| Compound | Case | Theory | Remark | Log10 of the uptake rate on oxidised Co over that on SiO2 (150 °C) | Log10 of the uptake rate on oxidised Co over that on SiO2 (250 °C) |
|---|---|---|---|---|---|
| wurtzite CoO(0001) with 5.7 bridging OH per nm² (a model of cobalt's native oxide) versus amorphous SiO2 with 4.1 OH per nm² | initial uptake of tricarbonyl(trimethylenemethane)ruthenium after the inhibitor acetic acid (100 Pa; a full layer wherever it stays), 10 Pa precursor partial pressure | transition-state theory on r²SCAN+rVV10 (no better than guessing on published processes) | this method missed its lab check on sticking probabilities; first steps on ideal surfaces, not a film's selectivity; one patch of a glass that a learned potential made; the reference surface relaxed to a lower form; the slab has a lower form; this approach missed its lab check on selectivity; uptake on SiO2 may be too high; uptake on oxidised Co may be too high | -5.6 | -4.3 |